Computed values

We ran hybrid DFT (HSE06) on intermetallic Zr$_2$Pd [I4/mmm] (on the lattice of Ti2Pd) and found that its average DOS within approximately ±0.2 eV of the Fermi level is 0.362 states/eV per atom and its ⟨v$_F$⟩ is 7.386 10⁵ m/s.